compound & system & theory & remark & lower limit of log10 of the uptake rate on W(110) over that on Si3N4 (150 °C) & lower limit of log10 of the uptake rate on W(110) over that on Si3N4 (250 °C) & lower limit of log10 of the uptake rate on W(110) over that on Si3N4 (350 °C) & upper limit of log10 of the uptake rate on W(110) over that on Si3N4 (150 °C) & upper limit of log10 of the uptake rate on W(110) over that on Si3N4 (250 °C) & upper limit of log10 of the uptake rate on W(110) over that on Si3N4 (350 °C) \\
\hline
bare W(110) versus amorphous Si$_3$N$_4$ with 4.3 NH$_2$ and 4.3 NH per nm² & initial uptake of dichlorobis(cyclopentadienyl)hafnium after the inhibitor acetylacetone (enol) (100 Pa; a full layer wherever it stays), partial pressure of the precursor: 10 Pa & transition-state theory on optB88-vdW//r2SCAN+rVV10 (no better than guessing on published processes) & r2SCAN+rVV10 missed its lab check on sticking probabilities; first steps on ideal surfaces, not a film's selectivity; one patch of a glass that a learned potential made; the limits are for a further step that takes 1 s or no time; the reference surface relaxed to a lower form; the slab has a lower form; this approach missed its lab check on selectivity; uptake on W(110) may be too high & 46.0 & 34.8 & 27.2 & 98.1 & 79.5 & 66.8 \\